DFT results

supported Sb5 cluster on low-cristobalite SiO2(101) covered with OSiMe3 at 2.4 groups/nm² and OH at 2.4 groups/nm², most stable isomer not lying flat on the surface | r²SCAN+rVV10 (remark: an atom lies within the surface) | closest Sb···Sb contact within the cluster: 2.80 Å | shortest distance to a surface H atom: 2.98 Å | net atomic charge summed over the cluster, Bader method: 0.10 e | net spin magnetisation of the cluster by Hirshfeld partitioning: 0.9 μB | energy to detach the cluster from the support with its shape held frozen (positive if bound): 0.65 eV